Computed values

| crystal | space group | method | result | experiment |
|---|---|---|---|---|
| ferrous titanate | P1, No. 1 | r²SCAN+U | hydrostatic pressure coefficient of the energy gap -14.8 meV/GPa; calculated V(dE_g/dV) 2.70 eV; calculated change in the smallest direct energy gap per unit volumetric strain 2.61 eV; log-log slope of magnetic moment versus volume 0.05; bulk modulus (K) 182 GPa | FeTiO3 (ilmenite, R-3): bulk modulus 177 GPa (K' fixed at 4, high-pressure X-ray diffraction) |
| MgAu3Sn | Pmmn, No. 59 | r²SCAN | 5d-projected electron count per Au site in the occupied bands 9.7; barycentre of the filled part of the Au 5d band referenced to the Fermi energy -4.78 eV; 5s-projected electron count per Sn site in the occupied bands 1.8; barycentre of the filled part of the Sn 5s band referenced to the Fermi energy -7.00 eV; 5p-projected electron count per Sn site in the occupied bands 2.8; barycentre of the filled part of the Sn 5p band referenced to the Fermi energy -3.35 eV | - |
| Ba3Pd2Sn4 | C2/m, No. 12 | r²SCAN | interband ε2 averaged over 800–2500 nm 18 | - |
| IrPtCuGa | F-43m, No. 216 | r²SCAN | L* 78; CIELAB red-green coordinate a* 1; b* 1; CIELAB chroma 2 | - |